At the SevenNet-l3i5 (machine-learned potential) level, TiMo₂Al₂ (P4/mbm) (remark: doubtful: it relaxed to a cell whose proportions differ from the given one's by over 8%) shows an average volume per atom of 15.4 A^3/atom. According to GGA-PBEsol, BaMgAg₂Al (C2) has an average volume per atom of 24.2 A^3/atom. At the GGA-PBEsol level, LaInS₂ (R3̄m) shows an average volume per atom of 27.6 A^3/atom. At the PET-OMat-S (machine-learned potential) level, HfMnCoPt (Pmmm) shows an average volume per atom of 14.9 A^3/atom. At the DFT-LDA level, AgZn₅ (P6̄2m) shows an average volume per atom of 13.3 A^3/atom. At the GGA-PBEsol level, SnCu₃O₄ (Pmm2) shows an average volume per atom of 12.5 A^3/atom. At the PET-OMAD-S (machine-learned potential) level, PbZn₃Se₃Te (Imm2) shows an average volume per atom of 26.0 A^3/atom. According to MACE-MPA-0 (machine-learned potential), BaNiC₂O₆ (R3̄m) (remark: not the ground state) has an average volume per atom of 12.6 A^3/atom. According to rev-vdW-DF2, SnGeSSe₃ (P2₁/m) ((100) biaxial strain, ε = +1.5%) has an average volume per atom of 24.2 A^3/atom. At the GGA-PBEsol level, TaNbS₅ (Pm) shows an average volume per atom of 23.9 A^3/atom. According to MACE-MPA-0 (machine-learned potential), Y₄SeTe₂ (R3̄m) has an average volume per atom of 29.0 A^3/atom. At the r2SCAN meta-GGA level, SrNi2P2 (I4/mmm) (+1.2% biaxial strain in the (110) plane) shows an average volume per atom of 17.0 A^3/atom. According to GGA-PBEsol, Ti₂Pd₇ (C2/m) has an average volume per atom of 15.3 A^3/atom. According to GGA-PBEsol, KZn₄Bi₃ (P4/mmm) has an average volume per atom of 27.3 A^3/atom. According to GGA-PBEsol, Zn₂HfSiO₆ (R3) has an average volume per atom of 9.9 A^3/atom. At the HSE06 hybrid DFT level, Rb₂PbSe₂ (Ibam) shows an average volume per atom of 40.6 A^3/atom.